Calculated properties

Al3BO6 (space group P-1) by DFT (r2SCAN) → bulk elastic modulus 215 GPa
Ra2ScNbO6 (space group Amm2) by DFT (r2SCAN) → calculated direct gap Eg^dir 2.20 eV
SrSbO2Cl (space group Cmmm) by r2SCAN+rVV10 → calculated direct gap Eg^dir 2.75 eV
CrWCl6F (space group P4_2/mmc) by r2SCAN+U → magnetization M 0.00 Bohr magnetons per atom